Calculated properties

AgAu<sub>5</sub>Zn<sub>3</sub>Ga<sub>6</sub> (P31m), intermediate defect pair
functional: hybrid DFT (HSE06)
remark: doubtful: it includes the strain energy of another functional's geometry
E(pair) − E(isolated defects): -0.023 eV

MnFe2CoNi2 (P4/mmm), (110) surface, 3.4 Å film
functional: DFT (PBEsol)
average distance from each atom to its closest neighbor: 2.397 Å
slab thickness between the outermost nuclei: 2.075 Å
shortest interatomic contact: 2.341 Å

stannite-type Cu<sub>2</sub>CdSnSe<sub>4</sub>, Hf-on-Sn substitution, 1 of 4 replaced
functional: hybrid DFT (HSE06)
remark: doubtful: it includes the strain energy of another functional's geometry
substitutional energy: -2.2 eV

CaAlSiN<sub>3</sub> (P2<sub>1</sub>), neutral O at an interstitial site, 36 atoms per supercell
functional: hybrid DFT (HSE06)
largest atomic shift in the host crystal: 0.555 Å

anticotunnite Li<sub>2</sub>O, (010) face, 6.2 Å thin film
functional: PBEsol+D3
remark: doubtful: it includes the strain energy of another functional's geometry
surface formation energy: 1.4 J/m2

Hf<sub>2</sub>CuGe<sub>2</sub> (C2/m)
functional: r2SCAN+SOC
enthalpy of formation: -0.6 eV per atom

Ca<sub>2</sub>NiN<sub>2</sub> (I4/mmm), O-on-N substitution, 1 of 12 replaced
functional: hybrid DFT (HSE06)
unit-cell edge length a: 3.552 Å
c: 12.17 Å
avg. dopant–NN distance: 1.866 Å
ΔV<sub>atom</sub>/V<sub>atom</sub>: -0.576 %

Ta2Al3 (Fdd2), (100) surface, 9.1 Å film
functional: DFT-LDA
N(E) within ~0.2 eV of E<sub>F</sub>: 0.420 states/eV per atom

Ca<sub>3</sub>Zn<sub>4</sub> (Immm), (010) face, 8.8 Å thin film
functional: DFT (PBEsol)
surface formation energy: 0.9 J/m2

Ir<sub>3</sub>ZnGa<sub>2</sub> (P4/mmm), Ni-on-Zn substitution, 1 of 4 replaced
functional: BEEF-vdW
remark: doubtful: it includes the strain energy of another functional's geometry
substitutional energy: 0.9 eV

HgZnSeTe (Pmn2<sub>1</sub>), (100) face, 8.5 Å thin film
functional: r2SCAN+SOC
E<sub>vac</sub> − E<sub>CBM</sub>: 4.0 eV

Ca<sub>2</sub>Rh (I4/mcm), (101) face, 4.6 Å thin film
functional: hybrid DFT (HSE06)
remark: doubtful: it includes the strain energy of another functional's geometry
surface formation energy: 0.7 J/m2

L21 InCu2Ce (1 1 0), 9.4 Å thick film
functional: MACE-MPA-0 (machine-learned potential)
surface formation energy: 1.0 J/m2

Hf<sub>2</sub>ZrS<sub>4</sub>Se<sub>2</sub>, two-dimensional crystal
functional: N12-SX
calculated max. energy gap near E<sub>F</sub>: 1.905 eV
calculated gap between the highest occupied and lowest unoccupied levels: 1.905 eV

MgZn<sub>2</sub>S<sub>3</sub> (Cmc2<sub>1</sub>), (100) face, 17.4 Å thin film
functional: DFT (PBEsol)
E<sub>vac</sub> − E<sub>CBM</sub>: 3.7 eV

Ge3Si2 (C2/c)
functional: GFN1-xTB (tight binding)
calculated gap between the highest occupied and lowest unoccupied levels: 0.137 eV

ScPdNi<sub>4</sub> (F-43m), Y-on-Sc substitution, 1 of 4 replaced
functional: SevenNet-0 (machine-learned potential)
substitutional energy: 0.0 eV

Ga<sub>3</sub>PAsSb (P1), neutral Cu at an interstitial site, 24 atoms per supercell
functional: SOGGA
calculated gap between the highest occupied and lowest unoccupied levels: 0.000 eV

Mg<sub>4</sub>MnNi<sub>7</sub> (Cmm2), near pair
functional: DFT-LDA
remark: doubtful: it includes the strain energy of another functional's geometry
E(pair) − E(isolated defects): 0.227 eV

TiSn<sub>2</sub>PtS<sub>8</sub> (P2/m), neutral S vacancy (next to 2 Sn and 1 Ti), vs. pure elements, 24 atoms/cell
functional: HSE06+D3(BJ)
remark: doubtful: it includes the strain energy of another functional's geometry
E<sub>form</sub>: 2.2 eV

KHBr<sub>2</sub> (I4/mcm), (100) face, 10.9 Å thin film
functional: DFT (r2SCAN)
E<sub>vac</sub> − E<sub>CBM</sub>: 1.7 eV

TaReSi (P31m)
functional: DFT (r2SCAN)
N(E) within ~0.4 eV of E<sub>F</sub>: 0.532 states/eV per atom

ordered In<sub>0.4</sub>Al<sub>0.6</sub>P (R3m), (11-20) face, 4.0 Å thin film
functional: DFT (r2SCAN)
E<sub>vac</sub> − E<sub>CBM</sub>: 3.6 eV

LiPVO4F (P-1)
functional: r2SCAN+D3(BJ)-ATM
remark: doubtful
calculated max. energy gap near E<sub>F</sub>: 1.821 eV

Na3LaCl6 (R-3), (11-20) surface, 7.0 Å film
functional: DFT (r2SCAN)
surface formation energy: 0.2 J/m2

Ir<sub>7</sub>Rh<sub>2</sub> (P-31m), (11-20) face, 7.0 Å thin film
functional: DFT (r2SCAN)
remark: doubtful
N(E) within ~0.2 eV of E<sub>F</sub>: 1.280 states/eV per atom

ZrCo<sub>2</sub>Ni<sub>4</sub> (I4/mmm), (101) face, 3.7 Å thin film
functional: AM05
remark: doubtful: it includes the strain energy of another functional's geometry
surface formation energy: 3.0 J/m2

CdHg<sub>2</sub>S<sub>3</sub> (I-4m2), neutral Hg vacancy, 30 atoms per supercell
functional: mBEEF
remark: doubtful: the moment doesn't fit the electron count, so bands are partly filled on this k-mesh
total magnetic moment per cell: 0.874 μB
maximum site-projected spin moment: 0.061 μB

BaSi<sub>7</sub>P<sub>10</sub> (P1), Se-on-P substitution (site 4 of 10), with 5% selenium
functional: DFT (r2SCAN)
calculated max. energy gap near E<sub>F</sub>: 0.880 eV
calculated gap between the highest occupied and lowest unoccupied levels: 0.000 eV

GaAlNP (Pmn21)
functional: mBEEF
remark: doubtful: it includes the strain energy of another functional's geometry
enthalpy of formation: -0.5 eV per atom

Pd<sub>2</sub>Cu<sub>2</sub>InSn (I4mm), (100) face, 3.8 Å thin film
functional: DFT (r2SCAN)
average distance from each atom to its closest neighbor: 2.584 Å
slab thickness between the outermost nuclei: 2.024 Å
shortest interatomic contact: 2.493 Å

Zr<sub>2</sub>Co<sub>2</sub>Sn (Cmmm), (100) face, 7.7 Å thin film
functional: rev-vdW-DF2
N(E) within ~0.2 eV of E<sub>F</sub>: 0.797 states/eV per atom